Simulation summary

Within r2SCAN meta-GGA, a 2D sheet of molybdenum ditelluride is found to have an electron affinity χ of 3.83 eV. tetragonal Ga<sub>2</sub>AsP in P-4m2 (superlattice with a 2 + 2 repeat) was studied in DFT (PBE), where its G<sub>VRH</sub> equals 45.64 GPa, its VRH-averaged elastic modulus E equals 112.0 GPa, its Poisson's ratio (Voigt–Reuss–Hill average) equals 0.227, its Vickers hardness predicted by an empirical model equals 6.892 GPa, its aggregate compressional wave velocity V<sub>P</sub> equals 5.312 km/s and its transverse acoustic velocity v<sub>T</sub> in polycrystalline form equals 3.157 km/s. monoclinic GaAlAs<sub>2</sub> in Cm was studied in DFT (PBEsol), where its lattice constant a equals 13.30 Å, its cell length b equals 4.013 Å, its unit-cell parameter c equals 6.944 Å, its ρ equals 4.487 g/cm³, its mean nearest-neighbour distance equals 2.455 Å and its β (conventional cell) equals 100.1 °. Within r2SCAN+rVV10, a 2D sheet of Hf<sub>2</sub>N<sub>2</sub>IBr (bilayer, 180° twist, I on top of Hf) (remark: doubtful) is found to have an E<sub>vac</sub> − E<sub>VBM</sub> of 5.63 eV.